Calculated properties

Formula	System	Theory	Remark	¹⁷O quadrupole coupling C_Q (eQV_zz/h) [MHz]	η_Q
amorphous InGaZnO4 of low density (5.24 g/cm³)	O atom (bonded to 1 In, 1 Ga and 1 Zn; 2.54 Å from the defect) at interstitial H (charge -1; as a hydroxyl; nearest metals Ga at 2.5 Å, In at 2.6 Å, In at 2.8 Å, In at 2.8 Å and In at 3.1 Å)	r2SCAN	such values missed their lab check; a learned potential made the glass; metals trap two of the electrons, and in HSE06 such forms are almost never as stable as charge +1	4.42	0.30